Computed values

Compound & Space group & System & Functional & Result & experimental value \\
\hline
hexagonal close-packed aluminum & - & - & GGA-PBEsol & wavenumber of the lowest-lying optical phonon at the Brillouin zone centre (negative if imaginary) 141.4 1/cm & - \\
Hg3ZnSSe3 & R3m & - & Stillinger-Weber (force field) & wavenumber of the lowest-lying optical phonon at the Brillouin zone centre (negative if imaginary) 66.11 1/cm & - \\
orthorhombic CsGeClI₂ & Pmmm, no. 47 & - & GGA-PBE & wavenumber of the lowest-lying optical phonon at the Brillouin zone centre (negative if imaginary) -165.6 1/cm & - \\
monoclinic Ag₂PbZrS₄ & C2/m, no. 12 & - & PET-OMat-S (machine-learned potential) & wavenumber of the lowest-lying optical phonon at the Brillouin zone centre (negative if imaginary) 34.59 1/cm & - \\
rhombohedral GeSi₃ & R3m, no. 160 & under biaxial strain of +0.75% in the (0001) plane & Tersoff (force field) & wavenumber of the lowest-lying optical phonon at the Brillouin zone centre (negative if imaginary) 142.4 1/cm & - \\
tetragonal TiPd₂Mg & P4/mmm, no. 123 & - & GGA-PBEsol & wavenumber of the lowest-lying optical phonon at the Brillouin zone centre (negative if imaginary) 95.44 1/cm & - \\
monoclinic PdPt₃GeSi₃ & Pm, no. 6 & - & SevenNet-l3i5 (machine-learned potential) & wavenumber of the lowest-lying optical phonon at the Brillouin zone centre (negative if imaginary) -33.70 1/cm & - \\
rhombohedral CuAlTi₂O₆ & R3, no. 146 & -2% strain applied along the [11̄00] axis & rigid-ion Morse (force field) & wavenumber of the lowest-lying optical phonon at the Brillouin zone centre (negative if imaginary) 110.7 1/cm & - \\
orthorhombic RbYOSe & Pmm2, no. 25 & - & GGA-PBEsol & wavenumber of the lowest-lying optical phonon at the Brillouin zone centre (negative if imaginary) 40.77 1/cm & - \\
L10 NiCu & P4/mmm, no. 123 & - & WC & wavenumber of the lowest-lying optical phonon at the Brillouin zone centre (negative if imaginary) 213.2 1/cm & - \\
tetragonal HfTi₃O₈ & I4̄2m, no. 121 & - & GGA-PBEsol & wavenumber of the lowest-lying optical phonon at the Brillouin zone centre (negative if imaginary) -88.47 1/cm; ε_∞ (isotropic average) 7.071; static refractive index n(0) averaged over directions 2.659; birefringence (n_e − n_o) -0.341 & - \\
L12 TiPt₃ & Pm3̄m, no. 221 & - & DFT-LDA & wavenumber of the lowest-lying optical phonon at the Brillouin zone centre (negative if imaginary) 108.3 1/cm & - \\
cubic PdMg₃ & Pm3̄m, no. 221 & - & PET-OMat-S (machine-learned potential) & wavenumber of the lowest-lying optical phonon at the Brillouin zone centre (negative if imaginary) 107.1 1/cm & - \\
molybdenum disulphide (MoS₂) & - & freestanding sheet, uniaxial ΔL/L_0 = -0.8% along the in-plane direction orthogonal to a shortest lattice vector & GGA-PBEsol & wavenumber of the lowest-lying optical phonon at the Brillouin zone centre (negative if imaginary) 286.2 1/cm & - \\
orthorhombic SiGe₇ & Pmm2, no. 25 & applied [100]–[010] shear of +1.5% & MACE-MPA-0 (machine-learned potential) & wavenumber of the lowest-lying optical phonon at the Brillouin zone centre (negative if imaginary) 80.20 1/cm & - \\
gamma-molybdenum monocarbide & P6̄m2, no. 187 & - & GGA-PBEsol & wavenumber of the lowest-lying optical phonon at the Brillouin zone centre (negative if imaginary) 552.1 1/cm & - \\
CsMgF3 & Pm-3m & - & DFT-LDA & wavenumber of the lowest-lying optical phonon at the Brillouin zone centre (negative if imaginary) 163.0 1/cm; ε_∞ (isotropic average) 2.546; static refractive index n(0) averaged over directions 1.595; birefringence (n_e − n_o) 0.000 & - \\
orthorhombic Ge₃Si₃N₈ & Imm2, no. 44 & - & GGA-PBE & wavenumber of the lowest-lying optical phonon at the Brillouin zone centre (negative if imaginary) 168.9 1/cm; ε_∞ (isotropic average) 6.124; static refractive index n(0) averaged over directions 2.475 & - \\
hexagonal MoSSe & P6̄m2, no. 187 & - & PBE+D3(BJ) & wavenumber of the lowest-lying optical phonon at the Brillouin zone centre (negative if imaginary) 34.04 1/cm & - \\
matlockite-type BaFCl & P4/nmm & - & MACE-MPA-0 (machine-learned potential) & wavenumber of the lowest-lying optical phonon at the Brillouin zone centre (negative if imaginary) 72.76 1/cm & - \\
rhombohedral InAlPSb & R3m, no. 160 & +2% biaxial (0001) strain at constant perpendicular cell length & SevenNet-l3i5 (machine-learned potential) & wavenumber of the lowest-lying optical phonon at the Brillouin zone centre (negative if imaginary) 60.66 1/cm & - \\
NbMoRu2 & P4/mmm & +1.5% biaxial strain in the (100) plane & GGA-PBEsol & wavenumber of the lowest-lying optical phonon at the Brillouin zone centre (negative if imaginary) 109.2 1/cm & - \\
fluorite calcium fluoride & - & +1% strain applied along the [001] axis & GGA-PBEsol & wavenumber of the lowest-lying optical phonon at the Brillouin zone centre (negative if imaginary) 250.2 1/cm; ε_∞ (isotropic average) 2.310 & unstrained CaF2 (Fm-3m): electronic permittivity = 2.06 \\
Mg4SSe2Te & P3m1 & - & PET-MAD-S 1.6 (machine-learned potential) & wavenumber of the lowest-lying optical phonon at the Brillouin zone centre (negative if imaginary) 38.99 1/cm & - \\